Simulation summary

According to DFT-LDA, cassiterite (stannic oxide) has a reciprocal of the direction-averaged inverse hole effective mass of 1.364 mₑ. At the PBEsol+D3(BJ) level, rock-salt strontia (-1% (111) biaxial strain) (remark: doubtful) shows a reciprocal of the direction-averaged inverse hole effective mass of 0.806 mₑ. According to PBEsol+D3(BJ), zinc telluride (-1.5% (110) biaxial strain) has a reciprocal of the direction-averaged inverse hole effective mass of 0.204 mₑ, a strain energy per atom of 3.970 meV/atom and an avg. in-plane stress (+ = tension) of -1.571 GPa. Measurements on unstrained ZnTe (F-43m) find a hole mass of 0.68 m_e. At the r2SCAN meta-GGA level, RbN3 in P4/mmm (at 8 GPa) (remark: doubtful) shows a reciprocal of the direction-averaged inverse hole effective mass of 1.664 mₑ. According to r2SCAN meta-GGA, trigonal CaMg2Sb2 in P-3m1 has a reciprocal of the direction-averaged inverse hole effective mass of 0.254 mₑ. According to WC, GaAlP2 in P-4m2 (+2% biaxial strain in the (001) plane, other dimensions held) has a reciprocal of the direction-averaged inverse hole effective mass of 0.283 mₑ, a strain energy per atom of 9.390 meV/atom and an avg. in-plane stress (+ = tension) of 3.498 GPa. According to WC, zinc-blende ZnS in F-43m (-1.5% (001) biaxial strain) has a reciprocal of the direction-averaged inverse hole effective mass of 0.364 mₑ. In the lab, unstrained ZnS (zincblende, F-43m) shows a hole mass of 0.59 m_e (300 K). According to GGA-PBE, tetragonal B2NP in P-4m2 has a reciprocal of the direction-averaged inverse hole effective mass of 0.259 mₑ.